Calculated properties

r2SCAN+rVV10 run on a shorted capacitor of polar (Pca21) Hf0.5Zr0.5O2 (001) between W(110) electrodes, 8 cation planes thick, ordered alloy, bcc W strained to fit the film, abrupt single-domain model, polarization counted from cubic fluorite, with V in place of all the outermost cations and 1/2 O added for each outermost cation at its top interface (remark: not checked against measurements; sensitive to spin; such voltages were far off in lab checks, mostly with the wrong sign) finished: built-in voltage (top electron barrier minus bottom, at zero displacement field) = 0.42 V
harmonic transition-state theory on rev-vdW-DF2 run on elementary step MoCl₅(ads) + SiH₃(ads) → MoCl₄(ads) + SiH₃Cl(ads) on Mo/Si-terminated tetragonal MoSi₂(110) (remark: this method missed its lab check on barriers) finished: log10 of the forward rate constant in s⁻¹ (200 °C, per site at unit coverages) = 6.4, log10 of the forward rate constant in s⁻¹ (300 °C, per site at unit coverages) = 7.5, log10 of the forward rate constant in s⁻¹ (400 °C, per site at unit coverages) = 8.3, log10 of the backward rate constant in s⁻¹ (300 °C, per site at unit coverages) = 3.5
r2SCAN + defect scattering theory run on RuAl (No. 221), vacancy-N pair (V_Ru–Nᵢ) (remark: not checked against measurements) finished: residual resistivity in the dilute limit = 10.1 μΩ cm per at.%
r2SCAN+rVV10 run on tetragonal SrTiO₃(001) with TiO₂ termination, initially bare, after exchange of 2.5 O/nm², each for 2 Br, 1.21 nm² cell (remark: a rebuilt layer, which a real surface needn't reach) finished: shift of the vacuum level from the unmodified surface (against the potential deep in the slab) = 1.50 eV
hybrid DFT (HSE06) run on GaN, vacancy-Sc pair (V_Ga–Sc_Ga), charge -1, spin 1, about Cs symmetry, nucleus: Ga with 4 N at 1.92 to 1.96 Å, 1.92 Å from the atom with the most spin, mean of 2 alike (remark: the isotropic part lacks core polarization) finished: isotropic ⁶⁹Ga hyperfine coupling a = -51.1 MHz, axial ⁶⁹Ga hyperfine coupling b (A∥ = a + 2b) = 0.43 MHz
r2SCAN molecular dynamics run on HCl-modified a-InGaZnO₄ (12.0 HCl per nm² added to the bare surface), recoil ejection of Ga(OH2) from the surface, kick along the outward normal to the group Ga(OH2) as a whole, which has 4 Ga-O bonds to the surface and whose Ga lies 6.90 Å below the highest atom, 1.16 nm² cell at 0 K, one trajectory after a recoil of 20.41 eV, the departing fragment being the kicked atoms with any ligands that hung on them, less any that have broken away (remark: may be off, as the trajectory didn't conserve energy well; a learned potential made the glass) finished: magnetic moment within the departing fragment's atomic spheres (at 194.66 fs) = 0.00 μB, magnetic moment within the departing fragment's atomic spheres (at 209.63 fs) = 0.00 μB, magnetic moment within the departing fragment's atomic spheres (at 227.03 fs) = 0.00 μB, magnetic moment within the departing fragment's atomic spheres (at 244.05 fs) = 0.00 μB, magnetic moment within the departing fragment's atomic spheres (at 261.06 fs) = 0.00 μB
hybrid DFT (HSE06) run on zircon (ZrSiO₄), H interstitial defect (Hᵢ), charge 0, spin 1/2, about C1 symmetry, nucleus: H with 1 O at 0.99 Å and 1 Zr at 2.53 Å, part of the defect, 2.53 Å from the atom with the most spin (remark: this charge is never the stable one) finished: principal ¹H hyperfine value (smallest in size) = 0.56 MHz, principal ¹H hyperfine value (middle in size) = 2.83 MHz, principal ¹H hyperfine value (largest in size) = 16.0 MHz
optB86b-vdW on r2SCAN geometries run on NbAl3 (I4/mmm), Ru migration by the vacancy mechanism, starting from Ru on Al's site and a vacancy of Al, whose lowest pair has Ru moved to Nb's site (remark: not checked against measurements; activation energies built on it missed their lab check) finished: migration barrier (within the (001) plane) = 1.01 eV, upper bound on the migration barrier (in all three dimensions) = 1.54 eV, top of the highest hop in which the guest moves (above the lowest guest-vacancy pair) = 1.01 eV
r2SCAN+rVV10 run on α-In₂Se₃-type monolayer Al₂SSe₂ (Se-Al-S-Al-Se, bottom to top), uniform polarization reversal at fixed lattice, starting with the fourfold metal below and sixfold above, s is the path length over all atoms (remark: not checked against measurements) finished: height of the middle anion above the metals' mean at s = 0.29 Å = 0.34 Å, height of the middle anion above the metals' mean at s = 0.57 Å = 0.32 Å, height of the middle anion above the metals' mean at s = 0.86 Å = 0.28 Å, height of the middle anion above the metals' mean at s = 1.15 Å = 0.23 Å, height of the middle anion above the metals' mean at s = 1.44 Å = 0.15 Å, height of the middle anion above the metals' mean at s = 1.69 Å = 0.09 Å
DFT (r2SCAN) run on Mo3Si (Pm-3n), Li migration by the vacancy mechanism, on Mo's site, paired with a vacancy of Mo (remark: not checked against measurements; activation energies built on it missed their lab check) finished: migration barrier (in all three dimensions) = 2.45 eV, top of the highest hop in which the guest moves (above the lowest guest-vacancy pair) = 1.19 eV
PBE0-D3(BJ) on r2SCAN+rVV10 geometries run on amorphous GeSe2, one HF molecule, at one cell's lowest site, centred 3.02 Å from the nearest atom of the undisturbed glass, closest contact H to Se 2.25 Å (remark: not checked against measurements; a learned potential made the glass) finished: solution energy (from the free gas, negative if bound) = -0.37 eV
DFT (r2SCAN) run on amorphous InZnO_x (In/Zn = 1/3), Zn atom (bonded to 5 O; to 4 O without the defect; 3.95 Å from the defect) at an O vacancy holding two H (charge 0; as two H on metals; the missing O was bonded to 1 In and 3 Zn; nearest metals In at 2.0 Å, Zn at 2.1 Å, Zn at 2.1 Å, Zn at 2.3 Å and In at 3.3 Å) (remark: not checked against measurements; a learned potential made the glass; with the core hole its sign may differ) finished: initial-state Zn 1s binding-energy shift (relative to its element's mean in the defect-free film) = -0.26 eV, initial-state Zn 1s binding-energy shift (relative to the same atom without the defect) = -0.08 eV